Computed values

Compound & System & Theory & Remark & Zn 2p BE shift vs. mean Zn BE of the defect-free film [eV] \\
\hline
a-In-Zn-O (cation ratio In:Zn = 1:2) & Zn atom (neighbours O at 1.96, 1.97, 2.02 and 2.37 Å; H at 1.64 Å; nearest metal In at 2.97 Å; 1.64 Å from the defect) at interstitial H (charge -1; as H on metal; nearest metals Zn at 1.6 Å, In at 1.8 Å, Zn at 2.3 Å, Zn at 3.3 Å and In at 3.4 Å) & LAK ΔSCF on r²SCAN geometries & not checked against measurements; a learned potential made the glass; usually not the lowest form at this charge; without the cell's charged background, about 0.2 eV higher per unit of positive charge & -0.05 \\